Simulation summary

yttrium scandium indium nitride (Y2ScInN4) in Pmmm | DD-RSH-CAM | calculated band gap: 1.70 eV
InSb-IV in Cmcm, +1.2% uniaxial strain along [100] | r²SCAN | density of states within about 0.4 eV of the Fermi level: 0.384 states/eV per atom | energy relative to the unstrained cell: 1.269 meV/atom | uniaxial stress, positive in tension: 1.098 GPa